Computed values

Compound & Symmetry & System & Theory & Lowest optical phonon at the zone centre (negative if imaginary) [cm⁻¹] \\
\hline
cubic Rb2SiH6 & Fm-3m & lattice fixed to that of Cs2SiH6 & r²SCAN & 64.51 \\
CdMgO2 & P4/mmm & - & HSE & 117.6 \\